DFT results

With DFT-LDA, we obtain for ScTi3N4 (Cmmm) a DOS within ~0.4 eV of E_F of 0.370 states/eV per atom.
With WC, we obtain for In substituting for Cd in Ti2CdPb (Pmmm) (1 in 8) a DOS within ~0.4 eV of E_F of 0.920 states/eV per atom.
With GGA-PBEsol, we obtain for a 2D sheet of CuSnO2 a DOS within ~0.4 eV of E_F of 0.444 states/eV per atom, a degree of spin polarisation around E_F of 0.36 % and a largest local spin magnetic moment μ_spin of 0.193 μB.
With PW91, we obtain for Ti2MoWH2 (No. 8) a DOS within ~0.4 eV of E_F of 0.619 states/eV per atom.
With GGA-PBEsol, we obtain for Fe3CoNi4 (No. 6) a DOS within ~0.4 eV of E_F of 1.057 states/eV per atom, a degree of spin polarisation around E_F of -42.19 %, a largest local spin magnetic moment μ_spin of 2.495 μB and a ΔE_mix vs. Amm2 Fe3Co5 and Amm2 Fe3Ni5 of -7.973 meV/atom.
Calculations on a neutral V_Mo center in MoAlB MAB phase (periodic cell with 30 atoms) with GGA-PBEsol yield a DOS within ~0.4 eV of E_F of 0.287 states/eV per atom.
Calculations on Y3ScB8 (P6/mmm) with vdW-DF-C09 yield a DOS within ~0.4 eV of E_F of 0.340 states/eV per atom.
With PBE+rVV10L, we obtain for CoAuSi2 (No. 31) a DOS within ~0.4 eV of E_F of 0.369 states/eV per atom.